First-principles data

According to SCAN+rVV10, MgSiF6 (Fm-3m) has an average volume per atom of 12.0 Å³ per atom.

According to PET-MAD-S 1.6 (machine-learned potential), LiBaSF (P4/nmm) has a lowest Γ-point phonon frequency excluding acoustic modes (imaginary reported as negative) of 83.65 cm⁻¹.

At the HSE06 level, TiVSi (P4/nmm) (-1% axial strain in the [100] direction) shows a calculated energy band gap of 0.00 eV.

At the r2SCAN level, SrAgO2 (C2/m) (+2.4% axial strain in the [001] direction) (remark: without LO-TO splitting) shows a highest phonon wavenumber at q = 0 (without LO–TO splitting) of 506 cm⁻¹.